First-principles data

Task: estimate the r2SCAN with HSE06 band edges result for the Ce_{Sc} defect in cubic scandium oxide (on the 8a site with 6 O neighbours at a mean 2.12 Å) (remark: not checked against measurements).
Answer: ZPL (h⁺ capture at q = 0) 3.53 eV, Franck-Condon shift dFC for capture of a hole by a center of charge 0 0.88 eV, average vibrational quantum for hole capture by a center of charge 0 72 meV, lower limit of the Huang-Rhys parameter for hole capture at q = 0 12.2, ΔEb (classical, nonradiative hole capture, q = 0) 2.01 eV and photoluminescence linewidth at room temperature for recombination of a valence-band hole with the defect in charge state 0 0.63 eV

Q: What does r2SCAN molecular dynamics give for one impact of a neutral 25 eV He atom on clean W(100) (incident along the normal, on a line that passes 1.45 Å from W at the top and 1.35 Å from W 1.5 Å below the top, slab at 0 K, depths below the host's highest atom, negative above it) (remark: the total energy wasn't well conserved; one trajectory, not a mean)?
A: The projectile's kinetic energy 12.1 fs into the simulation is 18.32 eV, the projectile's kinetic energy 14.4 fs into the simulation is 16.40 eV, the projectile's kinetic energy 25.6 fs into the simulation is 4.95 eV, the projectile's kinetic energy 56.6 fs into the simulation is 8.91 eV, the projectile's kinetic energy 134.8 fs into the simulation is 3.77 eV and the projectile's kinetic energy 258.9 fs into the simulation is 2.18 eV.

Task: estimate the TASK result for an N vacancy with added F near the interface of HfO2 on GaN(0001) (1.5 Å into the GaN from interface 1, the Ga face, (0001), of GaN against HfO2) (remark: one site in one model; a metastable level in HSE06; includes a wider rearrangement of the stack; the same calculation in HSE06 missed its lab check).
Answer: defect transition level (+2/+1) above EV of GaN 2.55 eV

Task: estimate the r2SCAN molecular dynamics result for the recoil ejection of SiF from the surface of β-phase Si3N4(0001) with F at 6.0 per nm² and NH at 6.0 per nm² (kick 50° from the outward normal at a random open azimuth to the group SiF as a whole, which has 3 Si-N bonds to the surface and whose Si lies 1.28 Å below the highest atom, 1.50 nm² cell at 0 K, one trajectory after a recoil of 27.73 eV).
Answer: magnetization integrated over the atomic spheres of the SiF at 7.63 fs 0.00 μB, magnetization integrated over the atomic spheres of the SiF at 16.32 fs 0.29 μB, magnetization integrated over the atomic spheres of the SiF at 26.3 fs 0.34 μB, magnetization integrated over the atomic spheres of the SiF at 38.73 fs 0.26 μB, magnetization integrated over the atomic spheres of the SiF at 53.32 fs 0.01 μB and magnetization integrated over the atomic spheres of the SiF at 70.2 fs 0.03 μB

Task: estimate the r2SCAN meta-GGA result for vacancy-compensated Ca-doped Hf0.75Zr0.25O2 (monoclinic, P21/c) with 3.12% Ca on cation sites and 1.56% vacancies on O sites (stress-free, one quasi-random Hf23Zr8CaO63 cell).
Answer: ⟨ε^S⟩, static relative permittivity 18.1, smallest principal value of εr^S (static) 15.1, intermediate principal static dielectric constant at constant strain 18.9 and largest principal static εr at constant strain 20.3

Q: What does DD-PBE0 on HSE06 geometries give for Al on Ge's site next to S on Ge's site in diamond-cubic Ge [Fd-3m] (at the measured lattice, charge 0, spin 1/2, about C3v symmetry, nucleus: Ge with 4 Ge at 2.45 to 2.46 Å, 9.78 Å from the atom with the most spin, mean of 3 alike) (remark: the cell is far too small for this state; sensitive to the k-mesh)?
A: The local spin population from Voronoi analysis is 0.004 electrons.

Q: What does rev-vdW-DF2 give for a van der Waals heterostructure of monolayer ZrS2 on polar monolayer In2Te3 (α-In2Se3 structure) (2×2 on √3×√3 cells, rotated by 30°, the polar layer strained to fit, the polar layer's dipole away from ZrS2, which lies on its sixfold side) (remark: not checked against measurements)?
A: The ΔV (vacuum above minus vacuum below) is -1.143 V.

Q: What does r2SCAN on r2SCAN+rVV10 geometries give for a substrate-free ZrO2 film with a thickness of 6 cation layers, cut parallel to the (001) plane of the polar Pca21 crystal (polar axis c, 1×2 cell, with 2 × (OH⁻ added on the positive face and H⁺ added on the negative face), doped with 1 Ta for Zr and 1 N for O per 53 Å² cell, dopants in the outermost cation layer at the polarization's negative face) (remark: not checked against measurements; sensitive to the arrangement of H)?
A: The change in vacuum-level offset upon doping (positive-polarization face minus negative-polarization face) is -1.14 eV.

Task: estimate the r2SCAN+rVV10 result for wurtzite AlN doped with 16.7% Y on the cation sites, with the dopants aligned in continuous columns along the c axis (stress-free, Al40Y8N48 cell, uniform polarization reversal through the layered hexagonal structure).
Answer: V/N_cation at the transition state 21.97 Å3, c/a (TS) 1.317 and calculated VBM–CBM gap (at the transition state) 2.01 eV

Task: estimate the r2SCAN+rVV10 on rev-vdW-DF2 geometries result for an ordered monolayer of the thiol C6HF5S (R-SH → RS* + ½ H2, R = pentafluorophenyl) on bare Mo(110) (remark: not checked against measurements; a small difference, which magnifies errors; at one density or more, a packing with broken molecules is lower, so the layer may not last).
Answer: reaction energy per additional molecule as coverage goes from 2.86 to 3.58 nm⁻² (negative if favourable) -3.4 eV

Q: What does r2SCAN meta-GGA give for the Cl_{S}-H_{i} complex in tungstenite (tungsten disulfide) [P6_3/mmc] (2H polytype, at the measured lattice, charge 0, Cs symmetry, atom: the defect's H, with 1 W and 1 Cl as neighbours)?
A: The ∠W–H–Cl is 158 deg.

Task: estimate the PBE0-D3(BJ)/SMD//B3LYP-D4 with no outer waters result for the ligand-exchange equilibrium [As(H2PO4)(OH)2] + H3PO4 ⇌ [As(H2PO4)2(OH)] + H2O in water (ligand, in any protonation state: phosphate) (remark: not checked against measurements, and ωB97M-V/SMD's mean absolute error on binding constants is 9.3 log units).
Answer: log K value for the reaction at 25 °C 0.9

Q: What does rev-vdW-DF2 give for SiH2I adsorbed on Si-terminated TaSi2(10-12) precovered with 7.9 CH3 per nm² (1.53 nm² cell) (remark: this method missed its lab check on clean surfaces; the surface itself rearranges; the layer rearranges into a higher form than its reference, and a lower one may exist; an adsorbed state may be short-lived; the layer has a lower arrangement that the search missed)?
A: The formation energy referenced to gas-phase SiH4, HI and H2 is -1.18 eV and the adsorption energy penalty vs. the clean surface (positive = weaker binding) is 0.59 eV.

Q: What does HSE06 on r2SCAN geometries give for germanium (space group Fd-3m) with a substitutional vanadium concentration of 1.4×10²¹ atoms/cm³ (3.12 at.%) (periodic array of neutral dopants, at the undoped r2SCAN lattice, no spin-orbit coupling, conduction band edge taken at L) (remark: not checked against measurements)?
A: The majority-spin V d level center in the VB relative to the VBM is -1.03 eV, the bottom of the majority-spin V d level in the valence band (above the valence band edge) is -1.03 eV, the upper bound of the majority-spin V d resonance in the valence band relative to the VBM is -1.03 eV, the fractional occupation of the majority-channel V d level in the valence band is 100 % and the share on V of the majority-spin V d level in the valence band is 31 %.

Task: estimate the rev-vdW-DF2 result for the band of the Si-O stretch of OH bonded to Si (mixed with the bend of OH bonded to Si; motion of the slab's own bonds; the lower in wavenumber of 2 such; one mode per cell) at the reacting site before the step O-MoCl4* + H2O → O-MoCl3(OH)* + HCl (earlier: MoCl5 binds at O-H and loses Cl as HCl) on SiO2(101) (α-cristobalite, 4.9 single silanols/nm²) (1.6 nm² cell) (remark: such values missed their lab check in r2SCAN+rVV10).
Answer: harmonic wavenumber 882 cm^-1

Task: estimate the RPBE//rev-vdW-DF2 result for cyclo[CCCH2CH2CH(O)CCH2CH]* → cyclo[CCCH2CH2CH(O)CCHCH]* + H* on Ir(100).
Answer: Ea from the adsorbed reactant 0.63 eV